Simulation summary

[DFT-r2SCAN] Ni3Si (trinickel silicide) [Pm-3m], B bound to the Ni vacancy, boron with 8 Ni and 4 Si in its coordination shell: ħω_min of the three B normal modes (frozen host) = 31 meV, second-lowest of the three local vibrational mode energies of B (host atoms fixed) = 31 meV, highest of the three localised-mode energies of boron (frozen host) = 35 meV
[DFT-r2SCAN] RhSi [Pnma], interstitial B, another low site, B next to 3 Rh and 4 Si, 1.66 Å from the nearest ideal Rh site: ħω_min of the three B normal modes (frozen host) = 40 meV, second-lowest of the three local vibrational mode energies of B (host atoms fixed) = 74 meV, highest of the three localised-mode energies of boron (frozen host) = 100 meV
[DFT-r2SCAN] TiC (titanium carbide) [Fm-3m], B bound to the Ti vacancy, B adjacent to 4 C, with C of the host shifted off the regular lattice sites: ħω_min of the three B normal modes (frozen host) = 56 meV, second-lowest of the three local vibrational mode energies of B (host atoms fixed) = 68 meV, highest of the three localised-mode energies of boron (frozen host) = 100 meV
[DFT-r2SCAN] TaN (tantalum nitride) [P-6m2], boron interstitial defect, other low-energy B position, CN = 3 (N), 1.70 Å to the nearest regular N lattice site: ħω_min of the three B normal modes (frozen host) = 82 meV, second-lowest of the three local vibrational mode energies of B (host atoms fixed) = 86 meV, highest of the three localised-mode energies of boron (frozen host) = 86 meV